First-principles data

When the 24 Ga atoms in a-InGaZnO4 at a low density of 5.24 g/cm³ (defect-free quenched configuration #1) is calculated with r2SCAN (remark: not checked against measurements; a learned potential made the glass), the standard deviation over atoms of the initial-state Ga 1s shift is 0.29 eV, the lowest initial-state Ga 1s binding-energy shift (relative to their mean) is -0.74 eV and the highest initial-state Ga 1s binding-energy shift (relative to their mean) is 0.74 eV.